At the PET-MAD-S 1.6+D3(BJ) (machine-learned potential) level, monoclinic Po<sub>6</sub>Bi<sub>2</sub>As<sub>4</sub>Se<sub>3</sub> (C2/m) shows a mean atomic volume of 29.9 Å^3/atom.
At the HSE level, O<sub>S</sub> in orthorhombic Rb<sub>2</sub>Pt<sub>3</sub>S<sub>4</sub> (Fmmm) (1 out of 16) shows a computed largest gap near E<sub>F</sub> of 2.501 eV and a computed highest occupied to lowest unoccupied eigenvalue gap of 2.501 eV.
At the PET-OMAD-S (machine-learned potential) level, the (11-20) surface of rhombohedral MgHg<sub>3</sub>Te<sub>4</sub> (R3m) (9.2 Å thick layer) shows an E<sub>surf</sub> of 0.20 J/m^2.
At the GGA-PBEsol level, neutral C<sub>i</sub> in monoclinic HfZrCoSi<sub>2</sub> (C2/m) (supercell size: 30 atoms, reference: pure elements) shows an E<sub>form</sub> of 0.79 eV.